## MnTa₃(PO₄)₆ in P1
r²SCAN+U results
electron effective mass along [011]: 3.1 mₑ
electron m* at 11° relative to [011̄]: 18 mₑ
effective electron mass at 11° to the a* axis: 21 mₑ

## chromium tin oxide CrSnO₄ in C2/m
r²SCAN+U results
electron m* at 31° relative to [101]: 0.61 mₑ
me* along b: 3.8 mₑ
electron m* at 9° relative to [101̄]: 5.8 mₑ

## rubidium thallium molybdenum oxide RbTlMo₂O₈ in P3̄m1
DFT-r2SCAN results
effective mass of electrons in the (001) plane: 5.7 mₑ

## Ba2WMoO8 in I-4
DFT-r2SCAN results
effective mass of electrons in the (001) plane: 3.5 mₑ
effective mass of electrons along the crystallographic c axis: 11 mₑ

## NiSi₃P₄ in I4̄2m
DFT-r2SCAN results
effective mass of electrons in the (001) plane: 0.36 mₑ
effective mass of electrons along the crystallographic c axis: 2.2 mₑ

## Ba₆Ca₂Ru₃TaO₁₈ in Cm
DFT-r2SCAN results
me* along b: 1.4 mₑ

## potassium lanthanum gallium oxide KLa₂GaO₅ in I4/mcm
DFT-r2SCAN results
effective mass of electrons in the (001) plane: 1.1 mₑ
effective mass of electrons along the crystallographic c axis: 14 mₑ

## CsCdRuCl6 in C2
r²SCAN+rVV10 results
effective mass of electrons at an angle of 2° to the crystallographic c axis: 7.1 mₑ
me* along b: 19 mₑ

## potassium lanthanum niobium oxide KLa₂NbO₆ in C2/m
DFT-r2SCAN results
me* along b: 1.4 mₑ
effective electron mass at 6° to the a* axis: 4.0 mₑ
effective mass of electrons at an angle of 6° to the crystallographic c axis: 10 mₑ

## LiFe₂OF₅ in Pc
r²SCAN+U results
conduction-band effective mass normal to the (001) plane: 31 mₑ

## Tl₂IBr in P4/mmm
r²SCAN+rVV10 results
effective mass of electrons in the (001) plane: 0.36 mₑ
effective mass of electrons along the crystallographic c axis: 0.32 mₑ

## Mg3FeO4 in Fmmm
r²SCAN+U results
effective mass of electrons along the crystallographic c axis: 1.5 mₑ
me* along b: 1.6 mₑ
effective electron mass in the a direction: 1.7 mₑ

## Ba₃ZnGe₂O₈ in P3̄m1
DFT-r2SCAN results
effective mass of electrons in the (001) plane: 0.37 mₑ
effective mass of electrons along the crystallographic c axis: 0.44 mₑ

## lithium barium bismuth sulfide LiBaBiS₃ in Pnma
DFT-r2SCAN results
effective electron mass in the a direction: 0.17 mₑ
me* along b: 0.49 mₑ
effective mass of electrons along the crystallographic c axis: 8.3 mₑ

## uranium plutonium oxide U₂PuO₆ in Immm
r²SCAN+U results
me* along b: 2.7 mₑ
effective mass of electrons along the crystallographic c axis: 3.3 mₑ
effective electron mass in the a direction: 4.6 mₑ

## KMnOsO6 in P312
DFT-r2SCAN results
effective mass of electrons in the (001) plane: 5.7 mₑ

## thallium silver rhodium bromide TlAg₂RhBr₆ in R3̄
r²SCAN+rVV10 results
effective mass of electrons in the (001) plane: 0.91 mₑ
effective mass of electrons along the crystallographic c axis: 1.1 mₑ

## LaHSe in P6₃/mmc
DFT-r2SCAN results
effective mass of electrons in the (001) plane: 0.41 mₑ
effective mass of electrons along the crystallographic c axis: 0.51 mₑ

## BaPdO(AsO4) in C2/c
DFT-r2SCAN results
effective mass of electrons along the crystallographic c axis: 0.18 mₑ
me* along b: 31 mₑ
effective mass of electrons normal to the (100) plane: 49 mₑ

## cesium copper antimonide Cs₂CuSb in Cmcm
r²SCAN+rVV10 results
me* along b: 0.37 mₑ
effective electron mass in the a direction: 0.58 mₑ
effective mass of electrons along the crystallographic c axis: 0.73 mₑ

## Bi₂Ge₃S₆ in C2/m
DFT-r2SCAN results
me* along b: 0.42 mₑ
electron m* at 16° relative to the a axis: 0.44 mₑ
electron effective mass in a direction tilted 16 degrees from the perpendicular to the ab plane: 1.1 mₑ

## C₁₃H₁₉ClO₄ in P2₁
r²SCAN+rVV10 results
me* along b: 2.2 mₑ
effective electron mass in the a direction: 4.9 mₑ

## titanium disulphide in R3̄m
r²SCAN+rVV10 results
effective mass of electrons in the (001) plane: 0.49 mₑ
effective mass of electrons along the crystallographic c axis: 1.2 mₑ
experiment: TiS2 (C6 (CdI2 type), P-3m1): electron mass 1.5 m_e (9e+20 carriers per cm³, 298 K, n-type, slightly Ti-rich); TiS2 (C6, P-3m1): electron mass 1.5 m_e (single crystal, 9e+20 carriers per cm³, 298 K, n-type, Ti-rich)

## rubidium strontium rhodium fluoride RbSrRhF₆ in Imma
DFT-r2SCAN results
effective electron mass in the a direction: 0.93 mₑ
effective mass of electrons along the crystallographic c axis: 5.8 mₑ
me* along b: 8.7 mₑ